Computed values

Within GGA-PBEsol, a neutral Co antisite on the Al site in AlCuNiCo in I-4m2, tetragonal (32-atom host supercell) is found to have a mean outward displacement of first-shell atoms from the defect site of -0.032 Å and a largest displacement of a host atom of 0.062 Å.

Within GGA-PBEsol, a neutral H-site vacancy in rocksalt RbH (32-atom host supercell) is found to have a mean outward displacement of first-shell atoms from the defect site of 0.104 Å and a largest displacement of a host atom of 0.104 Å.

Within GGA-PBEsol, a neutral Nb antisite on the Ge site in A15 Nb3Ge (32-atom host supercell) is found to have a mean outward displacement of first-shell atoms from the defect site of 0.029 Å and a largest displacement of a host atom of 0.034 Å.

A neutral Zr-site vacancy in ordered Hf0.5Zr0.5O2 in P-4m2, tetragonal (24-atom host supercell) was studied in GGA-PBE, where its mean outward displacement of first-shell atoms from the defect site equals 0.104 Å and its largest displacement of a host atom equals 0.195 Å.

Within r2SCAN meta-GGA, a neutral Ir antisite on the W site in WIrO5 in Amm2, orthorhombic (28-atom host supercell) is found to have a mean outward displacement of first-shell atoms from the defect site of 0.038 Å and a largest displacement of a host atom of 0.517 Å.

Within GGA-PBE, a neutral Si-site vacancy (site 3 of 5) in ordered Sn0.375Si0.625 in R3m, rhombohedral (32-atom host supercell) is found to have a mean outward displacement of first-shell atoms from the defect site of 0.474 Å and a largest displacement of a host atom of 0.845 Å.

A neutral Zn-site vacancy in ordered Cd0.5Zn0.5O in Cm, monoclinic (+3% biaxial strain in the (10-10) plane of the ordered structure, 36-atom supercell) was studied in GGA-PBE, where its mean outward displacement of first-shell atoms from the defect site equals 0.451 Å and its largest displacement of a host atom equals 0.492 Å.

Within GGA-PBEsol, a neutral Si-site vacancy (next to 2 Ge and 2 Si) in GeSi2 in C2/m, monoclinic (biaxial ε_∥ = -3% in (001) ({311} in cubic indices), 36 atoms/cell) is found to have a mean outward displacement of first-shell atoms from the defect site of -0.374 Å and a largest displacement of a host atom of 0.629 Å.

A neutral Nb antisite on the Mo site (site 1 of 3) in Mo3NbCN3 in P3m1, trigonal (32-atom host supercell) was studied in GGA-PBEsol, where its mean outward displacement of first-shell atoms from the defect site equals 0.021 Å and its largest displacement of a host atom equals 0.056 Å.

Within GGA-PBE, a neutral Ga-site vacancy in GaScYN3 in P3m1, trigonal (biaxially strained by -3% in the (0001) plane, cell of 24 atoms) is found to have a mean outward displacement of first-shell atoms from the defect site of 0.117 Å and a largest displacement of a host atom of 0.141 Å.

A neutral O-site vacancy (site 3 of 4) in ordered Ge0.5Si0.5O2 in P2_1, monoclinic (24-atom host supercell) was studied in GGA-PBEsol, where its mean outward displacement of first-shell atoms from the defect site equals -0.284 Å and its largest displacement of a host atom equals 0.516 Å.

Within GGA-PBE, a neutral O vacancy (site 3 of 3) in TiSi2O6 in C2 (36-atom cell) is found to have a mean outward displacement of first-shell atoms from the defect site of -0.284 Å and a largest displacement of a host atom of 0.374 Å.

A neutral Mn-site vacancy in CoMnF4 in Cmm2, orthorhombic (24-atom host supercell) was studied in GGA-PBE, where its mean outward displacement of first-shell atoms from the defect site equals 0.184 Å and its largest displacement of a host atom equals 0.361 Å.

A neutral Ge-site vacancy (next to 2 Ge and 2 Sn) in ordered Sn0.25Ge0.75 in P-4m2, tetragonal (32-atom host supercell) was studied in GGA-PBEsol, where its mean outward displacement of first-shell atoms from the defect site equals -0.401 Å and its largest displacement of a host atom equals 0.546 Å.

Within r2SCAN meta-GGA, a neutral O-site vacancy (next to 1 Ge and 2 Sn) in ordered Sn0.75Ge0.25O2 in R-3, rhombohedral (24-atom host supercell) is found to have a mean outward displacement of first-shell atoms from the defect site of -0.052 Å and a largest displacement of a host atom of 0.406 Å.

A neutral P-site vacancy in Al4PBi2Sb in P3m1, trigonal (32-atom host supercell) was studied in r2SCAN meta-GGA, where its mean outward displacement of first-shell atoms from the defect site equals -0.235 Å and its largest displacement of a host atom equals 0.966 Å.